N incorporated on the O sublattice neighboring Si on the Hf site in hafnon (hafnium silicate) (most stable configuration of each charge state) was studied in HSE (remark: the supercell may bias an open shell's anisotropy; a charge isn't stable at this strain; not checked against measurements), where its E_form(ε = +1%) − E_form(ε = 0), uniaxial σ ∥ [100], q = 0, lowest-energy orientation equals 163 meV.